{"compound": "GeSb2Se4", "system": "2D sheet, parallel-stacked bilayer, Se on top of Ge", "method": "HSE", "remark": "doubtful: the k-mesh, or the interpolation on it, may be too coarse", "work function [eV]": 5.88}
{"compound": "Ni2SnTe2", "system": "2D sheet, double layer, interlayer rotation 180°, Te at the Sn top site", "method": "rev-vdW-DF2", "work function [eV]": 5.08}
{"compound": "Ni3GaTe2", "system": "sheet, two layers, turned 180°, Te over Ni", "method": "rVV10", "work function [eV]": 4.43}
{"compound": "Co2AsTe2", "system": "2D sheet, two monolayers in the same orientation, tellurium above tellurium", "method": "r2SCAN+D3(BJ)", "work function [eV]": 4.72}
{"compound": "Ni3GeTe2", "system": "2D sheet", "method": "rVV10", "work function [eV]": 4.47}
{"compound": "NbSeTe", "system": "2D sheet, untwisted bilayer, Se facing a hollow of the other layer", "method": "r2SCAN+rVV10", "remark": "doubtful", "work function [eV]": 5.23}
{"compound": "SnAsSe3", "system": "2D sheet, two monolayers in the same orientation, selenium above selenium", "method": "r²SCAN", "work function [eV]": 5.16}
{"compound": "NpO2F2", "system": "2D sheet, parallel-stacked bilayer, O on top of F", "method": "rev-vdW-DF2", "remark": "doubtful", "work function [eV]": 7.30}
{"compound": "Ni2AsSe2", "system": "2D sheet, double layer, interlayer rotation 180°, Se at the As top site", "method": "rev-vdW-DF2", "work function [eV]": 5.39}
{"compound": "MnSeTe", "system": "2D sheet, bilayer, one layer rotated by 180°, Se directly above Se", "method": "rVV10", "remark": "doubtful", "work function [eV]": 4.65}
{"compound": "Mn2Ga2Se5", "system": "sheet", "method": "rVV10", "remark": "not the ground state", "work function [eV]": 4.24}
{"compound": "TaSe2", "system": "2D sheet, parallel-stacked bilayer, Se on top of Ta", "method": "DFT-LDA", "work function [eV]": 4.97}
{"compound": "SnZnS2", "system": "2D sheet, 2L, θ = 180°, S-over-hollow registry", "method": "r2SCAN+rVV10", "remark": "doubtful", "work function [eV]": 3.31}